amorphous InGaZnO4, In atom (bonded to 5 O; 2.87 Å from the defect) at an O vacancy (charge 0; the missing O was bonded to 1 In, 1 Ga and 1 Zn; nearest metals Zn at 1.7 Å, Ga at 1.7 Å, In at 2.5 Å, Ga at 2.6 Å and In at 2.9 Å) | HSE06 on r2SCAN geometries (remark: such values missed their lab check, which had only other elements; a learned potential made the glass; includes a lasting rearrangement of the glass) | quadrupole coupling C_Q of ¹¹⁵In -255 MHz